{"formula": "single Ca atom on freestanding monolayer h-BN with a single B vacancy whose 3 rim atoms are exchanged for O", "case": "at its landing site", "xc": "r2SCAN+rVV10", "Bader charge of Ca [e]": 0.35, "μ_Ca (Hirshfeld) [μB]": 0.00, "total spin moment M_tot [μB]": 0, "shortest Ca-O distance [Å]": 2.51}
{"formula": "hexagonal GaN (gallium mononitride)", "sg": "P6₃mc, #186", "case": "Ca_Ga at the (0001) I2 stacking fault, net charge -1 e", "xc": "r2SCAN meta-GGA", "calcium Bader net charge at the nearest site to the fault plane [e]": 1.43, "distance between calcium and its closest atom, for Ca on the site nearest the fault plane [Å]": 2.211, "Bader charge on Ca in the bulk-like region far from the fault [e]": 1.44, "distance between Ca and its closest neighboring atom, far from the fault [Å]": 2.215}
{"formula": "hexagonal InN (indium mononitride)", "sg": "P6₃mc, #186", "case": "Ca_In at the (0001) I2 stacking fault, net charge -1 e", "xc": "r2SCAN meta-GGA", "calcium Bader net charge at the nearest site to the fault plane [e]": 1.47, "distance between calcium and its closest atom, for Ca on the site nearest the fault plane [Å]": 2.299, "Bader charge on Ca in the bulk-like region far from the fault [e]": 1.47, "distance between Ca and its closest neighboring atom, far from the fault [Å]": 2.299}
{"formula": "an extra Ca atom in amorphous silicon oxycarbide with 9% C and no H", "case": "charge 0, mean over cells' lowest sites", "xc": "r2SCAN meta-GGA", "remark": "the glass is a bond-switching model", "Bader charge of Ca [e]": 1.62, "total spin moment M_tot [μB]": 0}
{"formula": "Ca adatom on free-standing bicrystalline graphene with a pentagon-heptagon tilt boundary, θ = 21.8°", "case": "at its landing site", "xc": "r2SCAN+rVV10", "Bader charge of Ca [e]": 1.46, "μ_Ca (Hirshfeld) [μB]": 0.00, "total spin moment M_tot [μB]": 0, "shortest Ca-C distance [Å]": 2.46}
{"formula": "α-calcium difluoride", "case": "hydrogen in an interstitial position next to hydrogen in an interstitial position, charge 0, atom: Ca with 8 F at 2.34 to 2.38 Å and 1 H at 2.55 Å, 2.5 Å from the defect", "xc": "r2SCAN meta-GGA", "QTAIM atomic charge of Ca in the ground state [e]": 1.69, "shift in the QTAIM atomic charge of Ca from its value in the defect-free crystal [e]": 0.00}
{"formula": "interstitial metal atom, Ca, in a-SiN:H with hydrogen concentration of 20 at.%", "case": "defect charge +2, energetically preferred site of each cell, arithmetic mean over cells", "xc": "r2SCAN meta-GGA", "remark": "the glass is a bond-switching model; the guest binds to a flaw of the glass in some cells", "Bader charge of Ca [e]": 1.62, "total spin moment M_tot [μB]": 0}
{"formula": "cubic Cu (copper)", "sg": "Fm3̄m, #225", "case": "brittle cleavage along a (111) sheet of Ca solutes occupying Cu lattice sites, Ca at the cleaved surface after relaxation, Ca areal density 4.52 nm⁻², i.e. 1 per 4 in-plane primitive cells, uncharged cell, interlayer spacing 2.06 Å at the cut", "xc": "r2SCAN meta-GGA", "Bader charge on Ca [e]": 1.33, "minimum Ca-Cu distance [Å]": 2.879, "vertical position of Ca with respect to the outermost host atom (positive outward) [Å]": 1.38}